Calculations on TiSiO₄ [P2, #3] with r²SCAN (remark: doubtful: it includes the strain energy of another functional's geometry) yield a formation energy from the elements of -3.12 eV atom⁻¹.
With GGA-PBEsol, we obtain for Pd₄SeS₇ [R3, #146] (remark: doubtful: it includes the strain energy of another functional's geometry) a formation energy from the elements of -0.34 eV atom⁻¹.
Calculations on Mg₄Ni₃ [C2/m, #12] with GGA-PBEsol yield a formation energy from the elements of -0.03 eV atom⁻¹.
Calculations on Cs₂PtF₆ [Fm-3m, #225] with r²SCAN+SOC yield a formation energy from the elements of -2.42 eV atom⁻¹.